Calculated properties

Na₂Li₂CaP₂ (R-3m, rhombohedral); r2SCAN+rVV10; atomic volume 19.3 A^3/atom